Simulation summary

According to DFT-LDA, a SrTiO3/CaHfO3 superlattice (perovskite structure, (001) orientation) (1 and 1 cation planes in turn, stress-free, space group Pc, pseudocubic axes a ≤ b) (remark: not checked against measurements; omits the quantum motion that keeps real SrTiO3 non-polar) has a mean polar displacement of Ti along a of 0.099 Å, a mean polar displacement of Ti along b of 0.099 Å and a mean polar displacement of Ti along c of 0.081 Å.
At the DFT-LDA level, rutile TiO2 with 2 Ga for Ti and 2 interstitial H in 8 formula units (lowest arrangement found, stress-free, space group P1, the ideal rutile cell's axes a ≤ b) (remark: not checked against measurements; undoped rutile TiO2 comes out much too soft; includes local shifts around the defects) shows a mean polar displacement of Ti along a of 0.030 Å, a mean polar displacement of Ti along b of 0.028 Å, a mean polar displacement of Ti along c of 0.032 Å and an ionic polarization from formal charges of 5.5 μC/cm².
At the DFT-LDA level, rutile TiO2 with 1 Sr for Ti and 1 O vacancy in 8 formula units (lowest arrangement found, stress-free, space group Cm, the ideal rutile cell's axes a ≤ b) (remark: not checked against measurements; its symmetry isn't settled; undoped rutile TiO2 comes out much too soft; includes local shifts around the defects) shows a mean polar displacement of Ti along a of 0.012 Å, a mean polar displacement of Ti along b of 0.012 Å and a mean polar displacement of Ti along c of 0.011 Å.
According to DFT-LDA, a rutile-type TiO2–ZrO2 superlattice with (001) interfaces (1 and 1 cation planes in turn, stress-free, space group Cmc21, the ideal rutile cell's axes a ≤ b) (remark: not checked against measurements; undoped rutile TiO2 comes out much too soft) has a mean polar displacement of Ti along a of 0.000 Å, a mean polar displacement of Ti along b of 0.000 Å and a mean polar displacement of Ti along c of 0.212 Å.